Computed values

hybrid DFT (HSE06) gives Pt4GeSi (P4/mmm) a min. optical phonon freq. at Γ (imag. as negative) of 72.69 cm-1.

PET-OMat-S (machine-learned potential) predicts that NbCu₃ (P4/nmm) has a min. optical phonon freq. at Γ (imag. as negative) of 62.95 cm-1.

HISS gives NbTi₂SiC₄ (P3m1) a min. optical phonon freq. at Γ (imag. as negative) of 103.3 cm-1.

rVV10 gives 3R-NbS₂ a min. optical phonon freq. at Γ (imag. as negative) of 202.7 cm-1.

DFT (r2SCAN) gives ZnTe (P6₄22) (+4.5% shear, axes [0001] and [11̄00]) a min. optical phonon freq. at Γ (imag. as negative) of 51.45 cm-1.

DFT-PBEsol gives In2S3 (R-3c) (at 4 GPa) a min. optical phonon freq. at Γ (imag. as negative) of 61.88 cm-1.

hybrid DFT (HSE06) gives EuAgSF (P4/nmm) a min. optical phonon freq. at Γ (imag. as negative) of 38.51 cm-1.

PET-MAD-S 1.6 (machine-learned potential) predicts that KTaF₆ (Fm3̄m) (at the lattice parameters of RbTaF₆) has a min. optical phonon freq. at Γ (imag. as negative) of 80.41 cm-1.